Au1 In2 Ni1 Pd1 (112̄0) surface (space group P3m1, No. 156), thickness t = 8.7 Å by HISS -> work function 4.40 eV
Cd1 Pb4 S5 (100) surface (space group Immm, No. 71), thickness t = 6.1 Å by rev-vdW-DF2 -> work function 4.55 eV
MoN (space group Pm-3m), O substituting for N, 1 in 12 by PBEsol+D3(BJ)-ATM -> density of states within about 0.4 eV of the Fermi level 0.374 states/eV per atom
Cl2 Rb1 (100) surface (space group I4/mmm, No. 139), thickness t = 11.2 Å by PBEsol -> ionization potential 5.34 eV
Cu1 N1 Sc1 Sr1 (space group P4/nmm, No. 129) by HSE06 -> density of states within about 0.4 eV of the Fermi level 0.254 states/eV per atom
Ba1 O6 Pb1 Sn2 (space group Pmm2, No. 25), substitutional strontium on the barium site, site fraction 1/4 by HSE06 (remark: doubtful: it includes the strain energy of another functional's geometry) -> substitution energy 0.05 eV
Cd2 O6 W1 Zn1 (space group P2₁/c, No. 14), substitutional mercury on the zinc site, site fraction 1/4 by r2SCAN -> substitution energy 3.39 eV
Ca1 Co4 In6 (001) surface (space group I4̄2m, No. 121), thickness t = 14.3 Å by HISS (remark: doubtful: it includes the strain energy of another functional's geometry) -> surface energy 0.98 J/m2
Cu1 In1 Pd1 Rh1 (space group F4̄3m, No. 216) by PBEsol -> Poisson's ratio (Hill average) 0.354
Cd2 Ge1 (space group Fm3̄m, No. 225) by HSE06 -> calculated band gap 0.00 eV
Ag2 Cs2 S3 Se1 Zr1 (space group P1, No. 1), substitutional bismuth on the sulfur site (site 1 of 3), site fraction 1/12 by HSE06 -> lattice constant a 6.274 Å, lattice constant b 6.284 Å, lattice constant c 7.836 Å, mean distance from the doped site to its 3 nearest neighbours 2.870 Å, change in volume per atom 2.013 %
Hf2Ni9Al (space group P4/mmm) by r2SCAN -> lattice constant a 3.659 Å, lattice constant c 10.78 Å
Zr7TiCo2Ag6 (space group I4mm) by PBEsol -> density of states within about 0.4 eV of the Fermi level 1.020 states/eV per atom, spin polarisation near the Fermi level 1.21 %, largest spin moment on one atom 0.632 μB, energy of mixing from Ti4CoAg3 and Zr4CoAg3 in the P4/mmm structure -5.155 meV/atom
Hf1 Mo1 Si4 (space group P4/mmm, No. 123), neutral silicon vacancy (14-fold site), 24-atom supercell, referenced to the pure elements by HSE06 (remark: doubtful: it includes the strain energy of another functional's geometry) -> formation energy 2.87 eV
Ir1 Na1 S2 (space group R3̄m, No. 166), neutral antisite sodium on the iridium sublattice, 28-atom simulation cell by GAM -> calculated widest gap near the Fermi level 1.358 eV, calculated gap between filled and empty levels 0.000 eV
Ga4P3As (space group P2221), Ge substituting for As, 1 in 4 by r2SCAN+D3(BJ) (remark: doubtful: it includes the strain energy of another functional's geometry) -> substitution energy 1.57 eV
Si3 Y5 (space group P6₃/mcm, No. 193), substitutional strontium on the yttrium site (15-fold site), site fraction 1/20 by PET-MAD-S 1.6 (machine-learned potential) -> substitution energy 0.96 eV
Cr3 N2, (0001)-oriented film, thickness ≈ 7 Å, P substituted for the outermost N by r2SCAN -> work function 5.50 eV
CaZnW2O8 (space group I-4) by PBEsol -> volume 11.8 Å³/atom
Cd2 Cu1 Ga1 S4 (space group Cm, No. 8), substitutional zinc on the gallium site, site fraction 1/4 by r2SCAN -> substitution energy 0.04 eV
Zr3GeO8 (space group I-42m), Li substituting for Zr (8-fold site), 1 in 6 by HSE06 (remark: doubtful: it includes the strain energy of another functional's geometry) -> substitution energy 13.07 eV
antiperovskite La₃InO (space group Pm3̄m, No. 221), substitutional bismuth on the indium site, site fraction 1/8 by HSE06 (remark: doubtful) -> density of states within about 0.4 eV of the Fermi level 0.622 states/eV per atom
AgBSe2, (110) film, about 8 Å thick (on the ordered crystal's own axes), with Te for the outermost Se by TM -> electron affinity 3.79 eV
Ga1 In1 S3 (space group Cc, No. 9) by TASK (remark: doubtful) -> hole mass (harmonic mean over directions) 1.154 m_e
Ge3 La1 Y1 (001) surface (space group Cmcm, No. 63), thickness t = 8.0 Å by PBEsol -> work function 3.57 eV
MoSi2-type Ti₂Pd, substitutional lanthanum on the titanium site, dopant: La, 10% by LDA -> density of states within about 0.4 eV of the Fermi level 0.890 states/eV per atom
Co1 Hf1 Si2 (001) surface (space group Cmcm, No. 63), thickness t = 5.8 Å by r2SCAN -> density of states within about 0.2 eV of the Fermi level 0.585 states/eV per atom
CoCu (space group R3m), Ni substituting for Co (site 1 of 4), 25% Ni by PBEsol -> density of states within about 0.4 eV of the Fermi level 0.929 states/eV per atom, spin polarisation near the Fermi level -59.97 %, net spin moment of the cell 5.272 μB, largest spin moment on one atom 1.653 μB
Mo6 Ti1 V1 (space group P4/mmm, No. 123), substitutional tungsten on the vanadium site, site fraction 1/4 by PET-MAD-S 1.6 (machine-learned potential) -> substitution energy 0.29 eV
Ag1 Cu4 Pd2 (space group Cm, No. 8) by EAM (force field) -> shear modulus (Hill average) 28.33 GPa, Young's modulus (Hill average) 79.46 GPa, highest zone-centre vibration of the computed cell 211.3 cm⁻¹, energy of mixing from Pd2Ag5 and Pd2Cu5 in the C2/m structure 19.81 meV/atom, Poisson's ratio (Hill average) 0.403, longitudinal speed of sound in a polycrystal 4.170 km/s
Fe3Al (space group Fm-3m), Ni substituting for Al, 1 in 8 by r2SCAN -> density of states within about 0.4 eV of the Fermi level 0.741 states/eV per atom, spin polarisation near the Fermi level -54.62 %, net spin moment of the cell 61.9 μB, largest spin moment on one atom 2.815 μB
tetragonal PdO (space group P4₂/mmc, No. 131) by r2SCAN -> lattice constant a 3.053 Å, lattice constant c 5.367 Å [experiment: a = 3.03, c = 5.33 Å (X-ray and neutron diffraction)]